Calculated properties

HSE06 on r2SCAN+rVV10 geometries predicts that polar orthorhombic (Pca21) HfO$_{2}$ with Ce on 6.25% of the cation sites ((001) thin film, in-plane biaxial strain -1%, one Hf$_{30}$Ce$_{2}$O$_{64}$ quasirandom supercell, homogeneous ferroelectric switching with the path passing through the tetragonal polymorph) (remark: not checked against measurements) has a polarization reversal barrier of 67.9 meV per formula unit.

r2SCAN predicts that Pca2₁ HfO$_{2}$ with 6.25% Sc on cation sites and 3.12% F on anion sites (σ = 0, Hf$_{30}$Sc$_{2}$O$_{62}$F$_{2}$ SQS (one configuration), lowest path found for P reversal of 32 f.u., no constraint on the path) (remark: not checked against measurements) has a polarization reversal barrier of 55.9 meV per formula unit.

LDA predicts that polar orthorhombic (Pca21) HfO$_{2}$ with Ti on 6.25% of the cation sites ((001) epitaxial film, -1% biaxial strain, alloy modeled by one Hf$_{30}$Ti$_{2}$O$_{64}$ SQS, polarization reversal of 32 formula units along the lowest path found without constraints) (remark: not checked against measurements) has a polarization reversal barrier of 32.9 meV per formula unit.

r2SCAN gives (Ca, Ti)-codoped w-AlN with Ca on 16.7% and Ti on 16.7% of cation sites (fully relaxed, one Al$_{32}$Ca$_{8}$Ti$_{8}$N$_{48}$ SQS, uniform switching through the layered hexagonal (P6_3/mmc) structure) (remark: not checked against measurements) a polarization reversal barrier of 181.4 meV per formula unit, a ΔE(reversed − initial), same dopant site occupancy of -4.3 meV per formula unit and a ½ΔP on switching, c-axis component of 118.9 μC/cm2.

r2SCAN predicts that Y-substituted polar orthorhombic HfO$_{2}$ with Y on 6.25% of cation sites, having compensating vacancies on 1.56% and uncompensated vacancies on 3.12% of its O sites (σ = 0, Hf$_{30}$Y$_{2}$O$_{61}$ SQS (one configuration), lowest path found for P reversal of 32 f.u., no constraint on the path) (remark: not checked against measurements; an electronic state is unsure; the saddle is unconfirmed; a path that begins at a vacancy wasn't tried) has a polarization reversal barrier of 56.8 meV per formula unit.

PBEsol gives polar orthorhombic (Pca21) ZrO$_{2}$ with Si on 6.25% of the cation sites (film orientation (111), biaxial strain 0%, one Zr$_{30}$Si$_{2}$O$_{64}$ SQS, switching path: uniform, polar ↔ spacer layer swap) (remark: not checked against measurements) a polarization reversal barrier of 13.6 meV per formula unit, a ΔE(reversed − initial), same dopant site occupancy of 0.0 meV per formula unit and a ½ΔP on switching, c-axis component of 42.0 μC/cm2.

PBEsol predicts that wurtzite GaN with Lu on 8.33% of the cation sites ((0001) film at 0% biaxial strain, one quasi-random Ga44Lu4N48 cell, uniform polarization reversal through the layered hexagonal structure) (remark: not checked against measurements) has a polarization reversal barrier of 489.3 meV per formula unit, a ΔE(reversed − initial), same dopant site occupancy of 0.0 meV per formula unit and a ½ΔP on switching, c-axis component of 128.5 μC/cm2.

r2SCAN predicts that polar orthorhombic Hf$_{0.5}$Zr$_{0.5}$O$_{2}$ (space group Pca2_1) with 12.5% of the cations replaced by Sc and 12.5% by Ta (no applied stress, one quasirandom Hf$_{12}$Zr$_{12}$Sc$_{4}$Ta$_{4}$O$_{64}$ supercell, single-domain homogeneous reversal, Pbcm-mediated, O crossing from one side of the cation planes to the other) (remark: not checked against measurements) has a polarization reversal barrier of 152.5 meV per formula unit, a ΔE(reversed − initial), same dopant site occupancy of 0.8 meV per formula unit and a ½ΔP on switching, c-axis component of 69.3 μC/cm2.

LDA predicts that polar orthorhombic (Pca21) ZrO$_{2}$ with Ge on 6.25% of the cation sites ((001) thin film, in-plane biaxial strain +1%, one Zr$_{30}$Ge$_{2}$O$_{64}$ quasirandom supercell, homogeneous ferroelectric switching with the path passing through the tetragonal polymorph) (remark: not checked against measurements; the tetragonal structure is distorted) has a polarization reversal barrier of 22.3 meV per formula unit, a ΔE(reversed − initial), same dopant site occupancy of 9.5 meV per formula unit and a ½ΔP on switching, c-axis component of 44.3 μC/cm2.

LDA predicts that wurtzite Al$_{0.67}$Sc$_{0.33}$N doped with 4.17% Lu on the cation sites (fully relaxed, one Al$_{30}$Sc$_{16}$Lu$_{2}$N$_{48}$ SQS, uniform switching through the layered hexagonal (P6_3/mmc) structure) (remark: not checked against measurements) has a polarization reversal barrier of 43.9 meV per formula unit, a ΔE(reversed − initial), same dopant site occupancy of 1.3 meV per formula unit and a ½ΔP on switching, c-axis component of 103.2 μC/cm2.

PBEsol gives polar orthorhombic (Pca21) HfO2 ((111) film at +1% biaxial strain, uniform polarization reversal through the tetragonal structure) (remark: not checked against measurements) a polarization reversal barrier of 75.2 meV per formula unit and a ½ΔP on switching, c-axis component of 52.1 μC/cm2.

LDA gives wurtzite AlN doped with 16.7% Sc on the cation sites ((0001) layer under equibiaxial strain of -1%, one Al$_{40}$Sc$_{8}$N$_{48}$ special quasi-random cell, domain-wall-free polarity inversion through the h-BN-like layered structure) (remark: not checked against measurements) a polarization reversal barrier of 368.0 meV per formula unit and a ΔE(reversed − initial), same dopant site occupancy of 1.1 meV per formula unit.

r2SCAN+rVV10 predicts that polar orthorhombic (Pca21) ZrO2 ((001) film at +1% biaxial strain, uniform polarization reversal with oxygen crossing the cation planes, through Pbcm) (remark: not checked against measurements) has a polarization reversal barrier of 133.8 meV per formula unit and a ½ΔP on switching, c-axis component of 67.9 μC/cm2.

r2SCAN+rVV10 predicts that polar orthorhombic (Pca21) ZrO2 with Gd on 6.25% of the cation sites, Ti on 3.12% of the cation sites and compensating vacancies on 1.56% of the O sites (stress-free, one quasi-random Zr29Gd2TiO63 cell, lowest unconstrained path found for polarization reversal in 32 formula units) (remark: not checked against measurements) has a polarization reversal barrier of 14.2 meV per formula unit.

HSE06 on r2SCAN+rVV10 geometries predicts that polar orthorhombic (Pca21) ZrO2 with Ca on 3.12% of the cation sites and compensating vacancies on 1.56% of the O sites ((001) film at +1% biaxial strain, one quasi-random Zr31CaO63 cell, uniform polarization reversal with oxygen crossing the cation planes, through Pbcm) (remark: not checked against measurements) has a polarization reversal barrier of 170.5 meV per formula unit.

r2SCAN+rVV10 gives (Zn, Ti)-codoped w-AlN with Zn on 8.33% and Ti on 8.33% of cation sites (σ = 0, Al$_{40}$Zn$_{4}$Ti$_{4}$N$_{48}$ SQS (one configuration), lowest path found for P reversal of 48 f.u., no constraint on the path) (remark: not checked against measurements) a polarization reversal barrier of 81.0 meV per formula unit.

PBEsol gives polar orthorhombic (Pca21) HfO$_{2}$ with Si on 6.25% of the cation sites (σ = 0, Hf$_{30}$Si$_{2}$O$_{64}$ SQS (one configuration), lowest path found for P reversal of 32 f.u., no constraint on the path) (remark: not checked against measurements; the path passes a structure below both polar states) a polarization reversal barrier of 17.1 meV per formula unit.

r2SCAN predicts that ferroelectric orthorhombic (Pca2_1) HfO$_{2}$ with 3.12% uncompensated oxygen vacancies (per O site) (zero stress, Hf$_{32}$O$_{62}$ supercell, homogeneous polarization switching via the tetragonal phase) (remark: not checked against measurements) has a polarization reversal barrier of 79.1 meV per formula unit, a ΔE(reversed − initial), same dopant site occupancy of 0.0 meV per formula unit and a ½ΔP on switching, c-axis component of 53.2 μC/cm2.

HSE06 on r2SCAN+rVV10 geometries gives o-ZrO$_{2}$:Ce (Pca2₁, 6.25% of cations) with the dopants filling successive neighbouring cation planes stacked along [010] (crossing pathway (O through the cation planes, via Pbcm), uniform ferroelectric switching in a Zr$_{30}$Ce$_{2}$O$_{64}$ supercell at zero stress) (remark: not checked against measurements) a polarization reversal barrier of 165.3 meV per formula unit.

HSE06 on r2SCAN+rVV10 geometries gives Pca2₁ ZrO$_{2}$ with 6.25% La on cation sites, compensated by vacancies on 1.56% of O sites (unstressed, a single quasi-random Zr$_{30}$La$_{2}$O$_{63}$ supercell, uniform P reversal in which polar and spacer layers trade places) (remark: not checked against measurements) a polarization reversal barrier of 34.6 meV per formula unit.

LDA predicts that polar orthorhombic (Pca21) Hf$_{0.5}$Zr$_{0.5}$O$_{2}$ with Ti on 6.25% of the cation sites (film orientation (111), biaxial strain +2%, one Hf$_{15}$Zr$_{15}$Ti$_{2}$O$_{64}$ SQS, switching path: uniform, polar ↔ spacer layer swap) (remark: not checked against measurements; another path to the same state is lower) has a polarization reversal barrier of 88.1 meV per formula unit.

PBEsol predicts that Pca2₁ Hf$_{0.5}$Zr$_{0.5}$O$_{2}$ with 3.12% Ca on cation sites, compensated by vacancies on 1.56% of O sites ((001) thin film, in-plane biaxial strain -2%, one Zr$_{16}$Hf$_{15}$CaO$_{63}$ quasirandom supercell, homogeneous ferroelectric switching with the path passing through the tetragonal polymorph) (remark: not checked against measurements) has a polarization reversal barrier of 47.5 meV per formula unit, a ΔE(reversed − initial), same dopant site occupancy of 19.7 meV per formula unit and a ½ΔP on switching, c-axis component of 55.0 μC/cm2.

HSE06 on r2SCAN+rVV10 geometries gives polar orthorhombic (Pca21) HfO2 with Al on 6.25% of the cation sites and compensating vacancies on 1.56% of the O sites ((111) film at -1% biaxial strain, one quasi-random Hf30Al2O63 cell, uniform polarization reversal with the polar and spacer layers swapping roles) (remark: not checked against measurements; may be too low, as this method's own top may lie elsewhere; another path to the same state is lower) a polarization reversal barrier of 30.2 meV per formula unit.

r2SCAN+rVV10 predicts that wurtzite AlN doped with 16.7% Lu on the cation sites ((0001) layer under equibiaxial strain of 0%, one Al$_{40}$Lu$_{8}$N$_{48}$ special quasi-random cell, domain-wall-free polarity inversion through the h-BN-like layered structure) (remark: not checked against measurements) has a polarization reversal barrier of 381.4 meV per formula unit, a ΔE(reversed − initial), same dopant site occupancy of 3.0 meV per formula unit and a ½ΔP on switching, c-axis component of 121.9 μC/cm2.

LDA predicts that wurtzite AlN with In on 8.33% of the cation sites ((0001) film at +2% biaxial strain, one quasi-random Al44In4N48 cell, uniform polarization reversal through the layered hexagonal structure) (remark: not checked against measurements) has a polarization reversal barrier of 300.0 meV per formula unit, a ΔE(reversed − initial), same dopant site occupancy of 0.0 meV per formula unit and a ½ΔP on switching, c-axis component of 124.2 μC/cm2.

PBEsol gives polar orthorhombic (Pca21) Hf0.5Zr0.5O2 with La on 3.12% of the cation sites, Al on 3.12% of the cation sites and compensating vacancies on 1.56% of the O sites (stress-free, one quasi-random Hf15Zr15LaAlO63 cell, uniform polarization reversal with the polar and spacer layers swapping roles) (remark: not checked against measurements; the band's highest image may be no saddle; another path to the same state is lower) a polarization reversal barrier of 83.1 meV per formula unit.

r2SCAN gives o-HfO$_{2}$:Zr (Pca2₁, 75% of cations) with the dopants filling successive neighbouring cation planes stacked along [010] (zero stress, Zr$_{24}$Hf$_{8}$O$_{64}$ supercell, homogeneous polarization switching via the tetragonal phase) (remark: not checked against measurements) a polarization reversal barrier of 50.8 meV per formula unit, a ΔE(reversed − initial), same dopant site occupancy of -0.1 meV per formula unit and a ½ΔP on switching, c-axis component of 51.9 μC/cm2.

r2SCAN+rVV10 gives Pca2₁ ZrO$_{2}$ with 6.25% Gd on cation sites, compensated by vacancies on 1.56% of O sites ((001)-oriented film at -3% epitaxial strain, biaxial, one Zr$_{30}$Gd$_{2}$O$_{63}$ special quasirandom structure, uniform switching through the Pbcm phase, oxygen ions passing through the cation planes) (remark: not checked against measurements) a polarization reversal barrier of 111.6 meV per formula unit, a ΔE(reversed − initial), same dopant site occupancy of 19.3 meV per formula unit and a ½ΔP on switching, c-axis component of 69.2 μC/cm2.

r2SCAN+rVV10 predicts that Al-substituted polar orthorhombic HfO$_{2}$ with Al on 6.25% of cation sites, having compensating vacancies on 1.56% and uncompensated vacancies on 1.56% of its O sites (no applied stress, one quasirandom Hf$_{30}$Al$_{2}$O$_{62}$ supercell, single-domain homogeneous reversal, Pbcm-mediated, O crossing from one side of the cation planes to the other) (remark: not checked against measurements) has a polarization reversal barrier of 159.3 meV per formula unit, a ΔE(reversed − initial), same dopant site occupancy of 36.7 meV per formula unit and a ½ΔP on switching, c-axis component of 71.1 μC/cm2.

r2SCAN+rVV10 gives Pca2₁ Hf$_{0.5}$Zr$_{0.5}$O$_{2}$ with 6.25% La on cation sites, compensated by vacancies on 1.56% of O sites ((001) thin film, in-plane biaxial strain -3%, one Hf$_{15}$Zr$_{15}$La$_{2}$O$_{63}$ quasirandom supercell, homogeneous ferroelectric switching with the path passing through the tetragonal polymorph) (remark: not checked against measurements; the tetragonal structure is distorted) a polarization reversal barrier of 67.6 meV per formula unit, a ΔE(reversed − initial), same dopant site occupancy of 53.9 meV per formula unit and a ½ΔP on switching, c-axis component of 54.4 μC/cm2.

r2SCAN+rVV10 predicts that Pca2₁ Hf$_{0.5}$Zr$_{0.5}$O$_{2}$ with 12.5% Nd on cation sites, compensated by vacancies on 3.12% of O sites (no applied stress, one quasirandom Hf$_{14}$Zr$_{14}$Nd$_{4}$O$_{62}$ supercell, single-domain homogeneous reversal, Pbcm-mediated, O crossing from one side of the cation planes to the other) (remark: not checked against measurements) has a polarization reversal barrier of 159.1 meV per formula unit, a ΔE(reversed − initial), same dopant site occupancy of 28.2 meV per formula unit and a ½ΔP on switching, c-axis component of 68.6 μC/cm2.

r2SCAN gives polar orthorhombic (Pca21) ZrO$_{2}$ with Ce on 12.5% of the cation sites (no applied stress, one quasirandom Zr$_{28}$Ce$_{4}$O$_{64}$ supercell, single-domain homogeneous reversal, Pbcm-mediated, O crossing from one side of the cation planes to the other) (remark: not checked against measurements) a polarization reversal barrier of 141.9 meV per formula unit, a ΔE(reversed − initial), same dopant site occupancy of -0.2 meV per formula unit and a ½ΔP on switching, c-axis component of 72.1 μC/cm2.